Calculated properties

Within r2SCAN+rVV10, silicon monoselenide (SiSe) (Cmc21) is found to have a cell volume per atom of 24.4 A^3/atom.
Within DFT (r2SCAN), zinc-blende cobalt mononitride is found to have a cell volume per atom of 9.5 A^3/atom.